Calculated properties

Task: estimate the rVV10 result for triclinic C₉H₅N (P1̄) (remark: doubtful).
Answer: electron effective mass 2.03 electron masses

Task: estimate the SG4 result for LiAgAlInS4 (I-4) (+1.5% shear strain between [001] and [100]).
Answer: electron effective mass 0.26 electron masses

Q: What does hybrid DFT (HSE06) give for monoclinic HInOSe (P2₁/m)?
A: The electron effective mass is 0.21 electron masses.

Task: estimate the revTPSS result for Mg2GeO4 (Cmc21).
Answer: electron effective mass 0.32 electron masses

Task: estimate the LAK result for monoclinic silver carbonate.
Answer: electron effective mass 0.69 electron masses

Task: estimate the r2SCAN+D3(BJ) result for C6H4S4 (P21/c) (at 3 GPa) (remark: doubtful).
Answer: electron effective mass 1.07 electron masses

Task: estimate the DFT (r2SCAN) result for orthorhombic O₅Sc₂Ti (Cmcm).
Answer: electron effective mass 3.48 electron masses

Q: What does MVS give for monoclinic Br₄HgPbTl₂ (C2/m) (biaxially strained by -1.5% in the (100) plane, cell otherwise fixed)?
A: The electron effective mass is 0.33 electron masses.